First-principles data

| crystal | space group | theory | result |
|---|---|---|---|
| Pd<sub>4</sub>BaAs<sub>3</sub> | #123 | r2SCAN meta-GGA | interband ε<sub>2</sub> at 0.5 eV 56; interband ε<sub>2</sub> at 0.75 eV 41; interband ε<sub>2</sub> at 1 eV 26; interband ε<sub>2</sub> at 1.25 eV 15; interband ε<sub>2</sub> at 1.5 eV 21; interband ε<sub>2</sub> at 2 eV 12 |
| PtIrMgB | #38 | r2SCAN meta-GGA | interband ε<sub>2</sub> at 3 eV 13; interband ε<sub>2</sub> at 5 eV 8.4 |
| AlAu<sub>6</sub>Cu<sub>2</sub> | #136 | r2SCAN meta-GGA | interband ε<sub>2</sub> at 3 eV 8.3; interband ε<sub>2</sub> at 5 eV 5.2 |
| AuRu<sub>2</sub>CoLa<sub>6</sub> | #146 | r2SCAN meta-GGA | interband ε<sub>2</sub> at 0.5 eV 60; interband ε<sub>2</sub> at 0.75 eV 37; interband ε<sub>2</sub> at 1 eV 35; interband ε<sub>2</sub> at 1.25 eV 32; interband ε<sub>2</sub> at 1.5 eV 30; interband ε<sub>2</sub> at 2 eV 23 |
| Sc3NbCo4 | I4/mmm | r2SCAN meta-GGA | interband ε<sub>2</sub> at 3 eV 19; interband ε<sub>2</sub> at 5 eV 9.7 |
| Al<sub>3</sub>Ni<sub>4</sub>Ti | #123 | r2SCAN meta-GGA | interband ε<sub>2</sub> at 3 eV 12; interband ε<sub>2</sub> at 5 eV 9.0 |
| Pt<sub>5</sub>Pu | #216 | r2SCAN meta-GGA | interband ε<sub>2</sub> at 0.5 eV 110; interband ε<sub>2</sub> at 0.75 eV 73; interband ε<sub>2</sub> at 1 eV 59; interband ε<sub>2</sub> at 1.25 eV 41; interband ε<sub>2</sub> at 1.5 eV 33; interband ε<sub>2</sub> at 2 eV 24 |
| Rh<sub>6</sub>NbTi<sub>5</sub> | #71 | r2SCAN meta-GGA | interband ε<sub>2</sub> at 0.5 eV 55; interband ε<sub>2</sub> at 0.75 eV 38; interband ε<sub>2</sub> at 1 eV 58; interband ε<sub>2</sub> at 1.25 eV 51; interband ε<sub>2</sub> at 1.5 eV 39; interband ε<sub>2</sub> at 2 eV 26 |